## SnBiP2 (space group R-3m)
r²SCAN results
calculated E_g: 0.00 eV

## PbCuScSe2S (space group Cmcm)
r²SCAN shifted to the HSE06 gap+SOC results
calculated absorption onset energy minus bandgap: 0.48 eV
direct absorption edge (α = 10 μm⁻¹): 2.36 eV
direct-transition absorption coefficient α(589 nm): 0.00 per μm
photovoltaic efficiency limit of a 0.5 μm film from direct optical transitions: 13.8 %

## AgSeCl₅ (space group C2/c)
r²SCAN+rVV10 results
calculated E_g^dir: 1.87 eV

## Mn4Pd5Ag (space group Pmmm)
r²SCAN results
net spin moment: 0.00 μB/atom

## Ba₃CaPu₂O₉ (space group P-3m1)
HSE results
calculated E_g: 3.02 eV

## Ca2LaInTe4 (space group P2/m)
r²SCAN+rVV10 results
450 nm reflectance: 33 %
550 nm reflectance: 31 %
633 nm reflectance: 30 %
650 nm reflectance: 30 %

## ThP₂O₆F₂ (space group P-3m1)
r²SCAN+rVV10 results
electron effective mass: 7.60 m_0

## Zr2CuSb (space group P21/m)
r²SCAN results
plasma frequency ω_p: 3.39 eV
v_F,rms: 3.54 ×10⁵ m/s
ρλ: 15.8 ×10⁻¹⁶ Ω m²
minimum plasma frequency: 2.39 eV
Drude plasma energy (maximum over directions): 4.49 eV
resistivity–mean free path product along the best axis: 8.99 ×10⁻¹⁶ Ω m²

## LaYRu₂Si₂ (space group P4mm)
r²SCAN results
remark: metallic, and in good metals electrons carry most of the heat
electronic thermal conductivity from the Wiedemann–Franz law at 300 K: 9.3 W/mK
B/G: 1.71
longitudinal sound velocity: 4.82 km/s
sound velocity v_T (shear mode): 2.76 km/s
Debye sound velocity v_D: 3.07 km/s
Debye temperature θ_D: 334 K
glass limit of κ_lat: 0.77 W/mK

## PrRu₂Al₁₀ (space group Cmcm)
r²SCAN results
CIELAB lightness: 81
CIE 1976 a* coordinate: 0.00
yellowness (b*): 2
C*: 2

## CrMnB₄ (space group Immm)
r²SCAN results
Fermi-level density of states: 0.27 per eV per atom

## ScNi₄Ga (space group F-43m)
r²SCAN results
Ga 4p orbital occupancy per atom: 2.5
mean energy of the filled gallium 4p states measured from the Fermi level: -3.95 eV